Simulation summary

Formula	System	Theory	Remark	Result
Au(001) coating on IrSi(011)	-	r²SCAN+rVV10	-	interface separation energy 2.50 J/m2; adhesion energy W$_{ad}$ (capped at twice the metal's surface energy) 2.50 J/m2; angle of contact 37 degrees; interface spacing 1.86 angstrom
Y_Ti at the Ti(0001)/4H-SiC(0001) interface	impurity sheet density 3.05×10¹⁴ cm⁻²	HSE06	the contact is strongly strained; an idealized interface; the same calculation in r2SCAN failed its lab check on Si and Ge	interface segregation energy E$_{seg}$ with respect to bulk Ti 0.14 eV
P63mc MgTe(11-20) on F-43m BN(110)	-	r²SCAN+rVV10 with HSE06 band edges	-	VBM of the film relative to the substrate 2.04 eV; CBM of the film relative to the substrate -0.64 eV
Pnma Sr2Si(001) on P3121 GeO2(10-10)	-	r²SCAN+rVV10 with HSE06 band edges	-	VBM of the film relative to the substrate 3.99 eV; CBM of the film relative to the substrate -0.65 eV
TiN(001) on ZnGa2O4(001) (spinel structure)	-	r²SCAN+rVV10	this method failed its lab check	interface separation energy 2.30 J/m2; adhesion energy W$_{ad}$ (capped at twice the metal's surface energy) 2.30 J/m2; angle of contact 73 degrees
Sn(100) coating on corundum-structured Ga$_2$O$_3$(01$\bar{1}$2)	-	r²SCAN+rVV10	this method failed a lab check: a work of adhesion's change between two substrates	interface separation energy 0.93 J/m2; adhesion energy W$_{ad}$ (capped at twice the metal's surface energy) 0.93 J/m2; angle of contact 56 degrees
ScCu on AlSb(001)	-	r2SCAN	-	interfacial energy γ -0.44 J/m2
GaSe(0001) [P6$_3$/mmc]/AlGaN$_2$(110) [wurtzite (10-10)] interface	-	r²SCAN+rVV10	-	work of separation per unit area 0.38 J/m2; closest atomic contact across the interface 3.27 angstrom; interfacial dipole -0.31 eV